Calculated properties

HSE06 run on Ge vacancy near the pseudomorphic Si0.5Ge0.5/Si(001) interface, 2.1 Å into Si0.5Ge0.5 from interface no. 1, site having 2 Ge and 2 Si atoms as bonding partners (remark: one site in one model; this method missed its lab check) finished: transition level above valence band of Si0.5Ge0.5 (0/-1) = 0.30 eV, transition level below conduction band of Si0.5Ge0.5 (0/-1) = 0.43 eV, transition level above valence band of Si (0/-1) = 0.81 eV, transition level below conduction band of Si (0/-1) = 0.31 eV, transition level above valence band of Si0.5Ge0.5 (-1/-2) = 0.45 eV, transition level below conduction band of Si0.5Ge0.5 (-1/-2) = 0.29 eV
HSE06 run on SiO2 on strained Si0.5Ge0.5(001), lattice-matched in-plane to Si, Si dangling bond (backed by two Si and one Ge, a centre of the Pb family) near the interface, 0.9 Å from interface 1 on the Si0.5Ge0.5 side (remark: one site in one model; this method failed its lab check on Si and SiC) finished: transition level above valence band of Si0.5Ge0.5 (0/-1) = 0.30 eV, transition level below conduction band of Si0.5Ge0.5 (0/-1) = 0.43 eV, transition level above valence band of amorphous SiO2 (0/-1) = 4.29 eV, transition level below conduction band of amorphous SiO2 (0/-1) = 3.18 eV